DFT results

DFT-PBEsol run on Au₂LiSb₂ in I4/mmm finished: formation energy from the elements = -0.1 eV per atom
rev-vdW-DF2 run on ordered Ge₀.₇₅Si₀.₂₅C in P3m1 finished: calculated energy band gap = 1.2 eV
RPBE run on Pb₆SSe₃Te₂ in P3m1 finished: calculated energy band gap = 0.8 eV
DFT (LDA) run on InScYN₃ in P3m1 (remark: doubtful: it includes the strain energy of another functional's geometry) finished: formation energy from the elements = -1.4 eV per atom
DFT-PBE run on Nb₂PbLi₂O₇ in I4/mmm finished: minimum optical phonon frequency ω_min at the Γ point (imaginary modes negative) = -144.9 cm⁻¹
r2SCAN+rVV10 run on ordered WS₀.₅Se₀.₅Te in P3m1, at 2 GPa finished: mh* (harmonic average over directions) = 0.828 m_e
CHGNet 0.3.0 (machine-learned potential) run on NaSbTe₂ in R-3m, +2.4% uniaxial strain along [0001] finished: minimum optical phonon frequency ω_min at the Γ point (imaginary modes negative) = 36.96 cm⁻¹
GLLB-SC run on K2AgVSe4 in Fddd, -3% biaxial strain in the (001) plane finished: calculated energy band gap = 1.6 eV
rev-vdW-DF2 run on SnMgSe₂ in P4mm finished: minimum optical phonon frequency ω_min at the Γ point (imaginary modes negative) = 26.35 cm⁻¹
PET-MAD-S 1.6+D3(BJ) (machine-learned potential) run on tetragonal hafnium oxide, -1% biaxial strain in the (001) plane finished: energy difference ΔE with respect to the unstrained lattice = 4.289 meV per atom, average in-plane normal stress (+ tensile, − compressive) = -6.337 GPa
DFT-PBEsol run on NiCo₃Ir₂ in C2/m finished: mean atomic volume = 12 Å³/atom
SevenNet-0 (machine-learned potential) run on magnesium metagermanate in Cm, +3% shear strain between [010] and [100] finished: energy difference ΔE with respect to the unstrained lattice = 1.884 meV per atom, σ_shear = 1.788 GPa